formula; symmetry; system; functional; remark; result
AuIn2; Fm-3m; (100) surface; r2SCAN meta-GGA; -; surface energy 0.8 J/m²
tetragonal Co2ScSi2; I4/mmm, tetragonal; -; r2SCAN+DMFT at 600 K with a fixed double counting; -; magnetic ions' share of the states at the poorer edge of the gap by DMFT, taken as 0 if there is no gap or a wide band sets it 0.00 %
chalcopyrite CuGaTe2; I-42d; -; r2SCAN meta-GGA; -; volume 27 Å³ per atom
Sr3VO6; P-1; -; r2SCAN meta-GGA; -; energy of formation -2.7 eV per atom
cubic perovskite potassium magnesium trichloride; -; -; r2SCAN+rVV10; -; energy of formation -2.3 eV per atom
Sr16V12O39; P1; -; r2SCAN+U; the magnetic order is undecided; "largest atomic moment 1.10 μB; size of the spin polarisation at Fermi level 12 %; lead of parallel spins over the best other order -7 meV per magnetic atom"
Pt5In2Al; Pbam; -; r2SCAN meta-GGA; -; energy of formation -0.7 eV per atom
Sc3OsCu2; P-3m1; -; r2SCAN meta-GGA; -; "density 7.47 g/cm³; energy above competing phases -2 meV/atom; cohesive energy 5.04 eV/atom; states at Fermi level 0.64 per eV per atom"